rev-vdW-DF2 predicts that the reaction RuCp2* → Ru(cyclo[CCHCHCHCH])(Cp)* + H* on Ru(0001) precovered with 1.9 (Cp) per nm² (1.59 nm² cell) has a breaking C-H bond distance at the TS of 1.48 Å, a magnitude of the TS imaginary frequency with the slab atoms held fixed of 730 cm⁻¹, a q_ads(TS), net Bader charge of -0.21 e and a zero-point energy contribution to the forward activation barrier of -0.20 eV.
r2SCAN-D4/SMD//B3LYP-D4 predicts that the aqueous reaction Cl2 + Si(OH)(SiH3)3 → SiCl(OH)(SiH3)2 + SiH3Cl (undissociated molecules at 1 mol/L in pure water, no explicit solvent) (remark: checked against only a few measurements) has a ΔG at 25 °C of -370.9 kJ/mol.
scalar-relativistic r2SCAN gives an isolated pair of neutral O and Au atoms (lowest electronic state found, relative to the separate atoms) (remark: not checked against measurements) an interaction energy at a separation of 1.1 Å of 34.76 eV, an interaction energy at a separation of 1.2 Å of 18.97 eV, an interaction energy at a separation of 1.3 Å of 9.328 eV, an interaction energy at a separation of 1.4 Å of 3.596 eV, an interaction energy at a separation of 1.5 Å of 0.321 eV and an interaction energy at a separation of 1.6 Å of -1.437 eV.
optB88-vdW//rev-vdW-DF2 gives the dissociation of adsorbed CH3N into adsorbed CH2N and H on the Hf/N-terminated HfN(100) surface (remark: not checked against measurements; the program warned about an electronic state) a Δ_rE for separately adsorbed species of 0.04 eV.
r2SCAN ΔSCF predicts that Bi on Si's site next to C on Si's site in diamond cubic Si (Fd-3m) (charge +1, atom: C with 3 Si at 1.99 Å and 1 Bi at 2.40 Å, part of the defect) (remark: such values missed their lab check; one k-point can split like atoms by about 0.3 eV) has an initial-state C 1s binding-energy shift with respect to the C_Si defect with charge 0 of 0.48 eV.
RPBE + a Boltzmann size-effect model gives B2 IrAl (averaged over orientations, single crystal with fully diffuse surfaces) (remark: not checked against measurements; its bulk resistivity comes from a calculation that missed its lab check) a thin-film resistivity at 295 K and 5 nm thickness of 23.9 uOhm cm, a thin-film resistivity at 295 K and 10 nm thickness of 15.4 uOhm cm, a thin-film resistivity at 295 K and 20 nm thickness of 10.4 uOhm cm and a thin-film resistivity at 295 K and 50 nm thickness of 6.77 uOhm cm.
optB88-vdW on rev-vdW-DF2 geometries predicts that an ordered monolayer of the thiol C6H6S (R-SH → RS* + ½ H2, R = phenyl) on clean copper (111) surface (4.55 molecules per nm², 2 per cell) (remark: this kind of calculation missed its lab check; without the metal adatoms that real thiolates bind; such changes were mostly too negative; noisy by about 0.05 eV) has a work function change upon coating of -1.23 eV.
PBE0-D3(BJ)//ωB97X-D3(BJ) predicts that the gas-phase reaction Al(CH3CH(CH3)O)(CH3)2 + cyclo[OSiH2OSiH2OSiH2OSiH2] → Al(OSiH2OSiH2OSiH2OSiH2OCH(CH3)2)(CH3)2 (second reactant: a molecular model of a siloxane ring of four Si; surface modeled: silica) (remark: not checked against measurements; the new group bends back onto the metal, which a surface may not allow; the bond is only partly broken in the product) has a ΔH_r(T = 298 K) of -107.1 kJ/mol.
harmonic transition-state theory on r2SCAN+rVV10//rev-vdW-DF2 gives the reaction Ni(EtCp)* + O* → Ni* + cyclo[C(CH2CH3)(O)CHCHCHCH]* on Ni(111) (remark: the same calculation in rev-vdW-DF2 missed its lab check on barriers; close to its periodic image, so may depend on the cell's size; DFT didn't follow the whole path) a common logarithm of the rate constant of the forward reaction in s⁻¹ per site, at 200 °C and unit coverages of -7.1, a common logarithm of the rate constant of the forward reaction in s⁻¹ per site, at 300 °C and unit coverages of -3.7, a common logarithm of the rate constant of the forward reaction in s⁻¹ per site, at 400 °C and unit coverages of -1.4 and a 300 °C reverse rate constant per site at unit coverages, log10(k/s⁻¹) of 8.3.
DFT (r2SCAN) predicts that a molecule of O2 occupying an interstice of an amorphous InGaZnO4 network quenched at 270 kelvin per picosecond (Fermi level at the conduction band minimum, against O2 gas) (remark: a learned potential made the glass; not checked against measurements, and a related check on crystals missed; without dispersion) has a standard deviation of the formation energy across sites adjacent to voids in charge state 0 of 0.32 eV, a standard deviation of the formation energy across sites adjacent to voids in charge state -1 of 0.30 eV and a standard deviation of the formation energy across sites adjacent to voids in charge state -2 of 0.33 eV.
HSE06 ΔSCF on r2SCAN geometries gives a B_Si-V_O pair in disilicon dinitride oxide (Cmc2_1) (charge -1, atom: B with 3 N at 1.49 to 1.50 Å, part of the defect) (remark: such values missed their lab check, which had only other elements) a B 1s binding energy minus that of boron substituting for silicon in charge state -1 of -0.32 eV.
RPBE//rev-vdW-DF2 gives CN* on Al/Co-terminated CoAl(110) (0.91 nm² cell) (remark: not checked against measurements; the surface itself rearranges; at best metastable in rev-vdW-DF2) an average formation energy per adsorbate at a coverage of 7.7 nm⁻², relative to gas-phase CH4, NH3 and H2 of 2.71 eV and an average formation energy per adsorbate at a coverage of 9.9 nm⁻², relative to gas-phase CH4, NH3 and H2 of 3.11 eV.